Simulation summary

| Formula | Symmetry | System | Method | Result |
|---|---|---|---|---|
| Ti₆Al₂N | Fm-3m | Zr dopant on a Ti site, 1/24 substitution | PBEsol | substitution energy 0.22 eV |
| HNiOCl | R3m | (010) surface plane, d_slab = 8.1 Å | r²SCAN | calculated electronic band gap 1.79 eV |